Calculated properties

When the asymmetric 33.6° grain boundary (-2 -13 5)/(-3 -3 2) (Σ33) in fcc Ir is calculated with PBEsol + Landauer transport (remark: the same calculation in r2SCAN missed its lab check), the AR is 0.664 fΩ m², the mean electron reflectance with the (-2 -13 5) grain as the incident side is 58.2 %, the mean electron reflectance with the (-3 -3 2) grain as the incident side is 55.9 % and the ballistic Landauer conductance per unit area is 0.8594 ×10¹⁵ S/m².